First-principles data

## YNiBe₂ in R-3m, no. 166
DFT-r2SCAN results
magnetization M: 0.00 Bohr magnetons per atom

## CaLaY₂Te₄ in P4/mmm, no. 123
r2SCAN+rVV10 results
cell volume per atom: 30.8 A^3/atom

## BeZnP₄ in P4₁, no. 76
r2SCANh results
magnetization M: 0.00 Bohr magnetons per atom

## Zr₃TaO₃NS₄ in P2₁, no. 4
r2SCANh results
calculated VBM–CBM gap: 3.06 eV

## 2H-silicon carbide in P6₃mc, no. 186
an optimally tuned hybrid (PBE-based) results
calculated optimally tuned hybrid-functional separation between the lowest direct gap and the fundamental gap: 1.88 eV
tuned short-range exact-exchange admixture: 25.0 %
quadratic spread of the Wannier function used to tune the functional: 1.97 Å²

## ZnSi₃As₂ in P-3m1, no. 164
r2SCAN+rVV10 results
magnetization M: 0.00 Bohr magnetons per atom

## Ca3Ga2Si3O12 in Ia-3d
G0W0 with spin-orbit coupling results
calculated VBM–CBM gap: 7.63 eV

## Y₂CSe in R-3m, no. 166
DFT-HSE06 results
cell volume per atom: 20.1 A^3/atom

## V₂ReTc in Fm-3m, no. 225, spin-orbit: if heavy
the Boltzmann equation for a metal (on r2SCAN's electron-phonon coupling, with PBEsol's spin-orbit correction) results
intrinsic (phonon-limited) resistivity ρ at 300 K: 10.86 μΩ-cm
electrical resistivity due to phonon scattering at 300 K in the direction of highest conductivity (r²SCAN plus any spin-orbit coupling correction): 10.86 μΩ-cm
resistivity anisotropy ρ_max/ρ_min (r2SCAN, with any spin-orbit correction): 1.00
electron mean free path λ at 300 K (r2SCAN, with any SOC correction): 17.7 nm
electron Drude lifetime τ_D at T = 300 K from r2SCAN, with spin–orbit correction if any: 23.4 fs
ρ(300 K) for 8 nm × 8 nm wire (r2SCAN, SOC-corrected where applicable): 31.2 μΩ-cm

## Cu6TaNbTe4Se4 in F-43m, temperature: 300
Boltzmann equation in PET-MAD, on a structure that the potential relaxed and DFT didn't results
Tr(κ_L)/3 at 300 K (BTE, ML interatomic potential): 4.18 W/mK
BTE-calculated κ_latt in the direction of easiest heat flow at 300 K (ML interatomic potential): 4.18 W/mK
smallest principal value of the MLIP-based BTE lattice thermal conductivity tensor at 300 K: 4.18 W/mK
ratio of maximum to minimum directional lattice thermal conductivity at 300 K from the Boltzmann transport equation with a machine learning interatomic potential: 1.00
mean phonon thermal conductivity κ_ph at 300 K for isotopically pure material (Boltzmann transport, machine-learned force field): 4.25 W/mK
average phonon broadening relative to mode frequency at 300 K from the BTE with a machine-learning force field: 1.84 %

## MnTi₂O₅ in P-1, no. 2
r2SCAN+U results
magnetization M: 0.00 Bohr magnetons per atom

## GeSbTe in P3m1, temperature: 900, bands: hse06, carriers: electrons, doping: 19
strained cells' levels (r2SCAN, without spin-orbit coupling) results
CBM deformation potential E_def: 3.5 eV

## AgScTe₂ in P-42₁m, no. 113
phonons at Γ and the response to a field (r2SCAN) results
zero-frequency dielectric constant ε(0) given to AMSET: 26.3
effective polar phonon energy: 24 meV

## In₂Ga₂GeSiAs₃P in Cm, no. 8
r2SCAN+rVV10 results
shear modulus: 42 GPa
E: 105 GPa

## ScMgAl₂ in P4/mmm, no. 123, (101) surface
DFT-r2SCAN results
specific surface energy: 1.48 J/m2

## HgCdTe2 in I-42d, temperature: 600, bands: hse06, doping: 19
r2SCAN's bands fitted to HSE06's (with spin-orbit coupling) results
HSE06+SOC band gap of the bands used (negative for band overlap): 0.43 eV

## Pt₂Al₂O₅H₂ in P1, no. 1
a learned potential, on a structure that the potential relaxed and DFT didn't results
MLIP-relaxed volume (no DFT relaxation): 8.85 A^3/atom
MLIP formation energy (MLIP-relaxed structure, no DFT relaxation): -1.901 eV/atom
MLIP energy above competing phases (MLIP-relaxed structure, no DFT relaxation): 99 meV atom⁻¹

## KNa₂PO₄ in Pna2₁, no. 33
DFT-HSE06 results
calculated VBM–CBM gap: 6.21 eV

## Tb₅Al₃ in P6₃/mcm, no. 193
DFT-PBEsol results
mass density: 7.01 g/cc
decomposition energy (negative if stable): 83 meV atom⁻¹
N(E_F): 1.26 per eV per atom

## orthorhombic lanthanum titanium trioxide in Pnma, no. 62
r2SCAN+U results
calculated Kane energy at the minimum direct band gap: 0.00 eV
calculated offset of the absorption edge above E_g: 0.27 eV
Δn at 589 nm: 0.882
real refractive index (589 nm): 2.09

## ZrSe2S in P21/m
DFT-HSE06 results
calculated smallest direct band-gap energy E_g,dir: 1.05 eV
bandgap calculated with spin–orbit coupling (SOC): 0.91 eV

## HfTi₃OsIr₃Sb₄ in R3m, no. 160
DFT-r2SCAN results
mass density: 11.06 g/cc
decomposition energy (negative if stable): 53 meV atom⁻¹
atomization energy per atom: 5.82 eV/atom
N(E_F): 0.65 per eV per atom

## NbW₂C₃ in P-6m2, no. 187
r2SCAN with the coupling to phonons results
Sommerfeld constant γ from r2SCAN: 5.83 mJ/(mol K²)

## Ta2V4O9 in P-3c1
DFT-r2SCAN results
magnetization M: 0.00 Bohr magnetons per atom